Ti6Zn5CoN2 in Cm, near configuration / DFT-r2SCAN / shortest Co···Co pair distance d_min 2.419 Å
Mn27Co2 in Cm, long dopant–dopant distance / DFT-r2SCAN (remark: doubtful) / shortest Co···Co pair distance d_min 4.543 Å
Ga7CoN8 in P4/mmm, far pair / DFT-r2SCAN / shortest Co···Co pair distance d_min 4.213 Å
Co2S25 in P1, middle pair / rVV10 / shortest Co···Co pair distance d_min 3.448 Å